First-principles data

PBE0@PBE gives a (112̄0)-oriented surface of MgSiN₂ in P3m1 (7.8 Å thick) a conduction band minimum below the vacuum level of 2.4 eV.
LDA predicts that a two-dimensional crystal of SnGeS₂ has a conduction band minimum below the vacuum level of 4.0 eV.